When migration of interstitial O along the Σ3 (111) symmetric tilt grain boundary about [11̄0] in CsCl-structured RhAl is calculated with r²SCAN (remark: not checked against measurements), the E_seg relative to the same defect in bulk RhAl (negative = bound) is -1.14 eV.